DFT results

Compound; Space group; Case; Method; Remark; Work function [eV]
La2NiGa6(111) surface; Fm-3m; film thickness 10.2 Å; HSE06; -; 3.82
BaLa2Zn3(110) surface; P4/mmm; film thickness 8.0 Å; HSE06; -; 2.79
RhPt3(100) surface; I4/mmm; film thickness 3.9 Å; r2SCAN; -; 5.67
W4AlSe8(001) surface; F-43m; film thickness 10.1 Å; r2SCAN; -; 4.66
NiSn4(100) surface; P4/nbm; film thickness 6.3 Å; PBEsol; doubtful; 4.24
Ba2NiGe(11-20) surface; R3m; film thickness 8.5 Å; r2SCAN; -; 2.31
Ni5Ga4Al(110) surface; P4/mmm; film thickness 6.1 Å; r2SCAN; -; 4.82
Ni2AgIn(10-10) surface; P-3m1; film thickness 14.6 Å; PBEsol; -; 4.26
Pt2ZnSi2(110) surface; C2/m; film thickness 12.4 Å; r2SCAN; doubtful: the cells may differ in a second way, such as a distortion that only some of them made, so their differences needn't come from the stated change; 4.84
Rh5AgIn4(101) surface; P4/mmm; film thickness 12.5 Å; r2SCAN; -; 3.93
Pd3CuGa2(010) surface; Ibam; film thickness 19.7 Å; HSE12s; -; 4.71
Zr3Ir2NiZnAl2(010) surface; Amm2; film thickness 18.3 Å; BEEF-vdW; -; 4.19